DFT results

bismuth oxide (Bi2O3) in P21/c, #14 was studied in r2SCAN, where its frequency ω of the strongest infrared-active mode equals 296 cm-1, its IR intensity of the most intense mode equals 524 km/mol, its ΣI_IR equals 5215 km/mol and its maximum polar-mode LO frequency ωLO equals 614 cm-1.
neodymium oxyfluoride (NdOF) in Pnma, #62 was studied in r2SCAN, where its frequency ω of the strongest infrared-active mode equals 432 cm-1, its IR intensity of the most intense mode equals 316 km/mol, its ΣI_IR equals 1684 km/mol and its maximum polar-mode LO frequency ωLO equals 588 cm-1.
Within r2SCAN, AgSc5S8 in F-43m, #216 is found to have a frequency ω of the strongest infrared-active mode of 328 cm-1, an IR intensity of the most intense mode of 3551 km/mol, a ΣI_IR of 8819 km/mol and a maximum polar-mode LO frequency ωLO of 401 cm-1.
KCdAs in P4/nmm, #129 was studied in r²SCAN+rVV10 and r²SCAN, where its frequency ω of the strongest infrared-active mode equals 131 cm-1, its IR intensity of the most intense mode equals 421 km/mol, its ΣI_IR equals 561 km/mol and its maximum polar-mode LO frequency ωLO equals 190 cm-1.
Within r²SCAN and HSE06, AgV2O6 in P-1, #2 is found to have a frequency ω of the strongest infrared-active mode of 723 cm-1, an IR intensity of the most intense mode of 4769 km/mol, a ΣI_IR of 15028 km/mol and a maximum polar-mode LO frequency ωLO of 932 cm-1.
Li14P2O3N6 in P-3, #147 was studied in r2SCAN, where its frequency ω of the strongest infrared-active mode equals 965 cm-1, its IR intensity of the most intense mode equals 4663 km/mol, its ΣI_IR equals 16162 km/mol and its maximum polar-mode LO frequency ωLO equals 1063 cm-1.
Within r2SCAN, C2AS (Ca2Al2SiO7) in P-421m, #113 is found to have a frequency ω of the strongest infrared-active mode of 928 cm-1, an IR intensity of the most intense mode of 1768 km/mol, a ΣI_IR of 7690 km/mol and a maximum polar-mode LO frequency ωLO of 1014 cm-1.
ZnCo2Se4 in Fd-3m was studied in r2SCAN, where its frequency ω of the strongest infrared-active mode equals 206 cm-1, its IR intensity of the most intense mode equals 72.9 km/mol, its ΣI_IR equals 185 km/mol and its maximum polar-mode LO frequency ωLO equals 304 cm-1.
Within r2SCAN, Zn2HfO4 in C2/m is found to have a frequency ω of the strongest infrared-active mode of 296 cm-1, an IR intensity of the most intense mode of 1880 km/mol, a ΣI_IR of 5323 km/mol and a maximum polar-mode LO frequency ωLO of 712 cm-1.
Within r2SCAN, LaTeF in P63/mmc, #194 is found to have a frequency ω of the strongest infrared-active mode of 243 cm-1, an IR intensity of the most intense mode of 577 km/mol, a ΣI_IR of 1139 km/mol and a maximum polar-mode LO frequency ωLO of 305 cm-1.
Within r2SCAN, red lead (Pb3O4) in P42/mbc, #135 is found to have a frequency ω of the strongest infrared-active mode of 351 cm-1, an IR intensity of the most intense mode of 1355 km/mol, a ΣI_IR of 5467 km/mol and a maximum polar-mode LO frequency ωLO of 554 cm-1.
Cs3TiF7 in P4/mbm was studied in r2SCAN, where its frequency ω of the strongest infrared-active mode equals 552 cm-1, its IR intensity of the most intense mode equals 1510 km/mol, its ΣI_IR equals 3186 km/mol and its maximum polar-mode LO frequency ωLO equals 637 cm-1.
NaMg3Al6Si6O18(BO3)3(OH)4 in R3m was studied in r2SCAN, where its frequency ω of the strongest infrared-active mode equals 976 cm-1, its IR intensity of the most intense mode equals 4882 km/mol, its ΣI_IR equals 39198 km/mol and its maximum polar-mode LO frequency ωLO equals 3952 cm-1.
Within r²SCAN and HSE06, Gd3ONSe2 in C2/m is found to have a frequency ω of the strongest infrared-active mode of 334 cm-1, an IR intensity of the most intense mode of 1386 km/mol, a ΣI_IR of 5767 km/mol and a maximum polar-mode LO frequency ωLO of 649 cm-1.
Cu6TaNbS8 in P-4m2 was studied in r2SCAN, where its frequency ω of the strongest infrared-active mode equals 415 cm-1, its IR intensity of the most intense mode equals 346 km/mol, its ΣI_IR equals 955 km/mol and its maximum polar-mode LO frequency ωLO equals 440 cm-1.
SrYAgS3 in C2/m, #12 was studied in r2SCAN, where its frequency ω of the strongest infrared-active mode equals 185 cm-1, its IR intensity of the most intense mode equals 621 km/mol, its ΣI_IR equals 2469 km/mol and its maximum polar-mode LO frequency ωLO equals 314 cm-1.